crystal	symmetry	theory	energy of formation [eV per atom]
InIrF6	R-3	r2SCAN	-2.15
Cs2FeO3	Cmcm	r2SCAN+U	-1.54
ScV2H7	Cmcm	r2SCAN	-0.36
Cu13Ti5Te11Se5	P1	r2SCAN+rVV10	-0.47